crystal & space group & case & method & result \\
\hline
4H-SiC & - & interstitial C ($\mathrm{C_{i}}$), 4H polytype, charge -1, Cs symmetry, local vibrational mode: the 3rd highest of 4, mostly of atoms other than the defect's C & r2SCAN meta-GGA & squared amplitude of the mode's normalized mass-weighted eigenvector on one C atom 1.43 Å from the defect's C 0.69; modal KE fraction (nearby Si, higher value of 2) 0.10; fraction of the mode's kinetic energy on a nearby Si atom (smaller contribution of 2 such atoms) 0.07; mode kinetic energy fraction on the defect C 0.07 \\
diamond cubic Si & Fd-3m & Al on Si's site next to interstitial O, charge +1, C2v symmetry, local vibrational mode: the highest of 3, shared by the defect's O and Al & r2SCAN meta-GGA & mode kinetic energy fraction on the defect O 0.64; mode kinetic energy fraction on the defect Al 0.33; tilt of the defect O atom's oscillation direction away from ⟨100⟩ 1 deg \\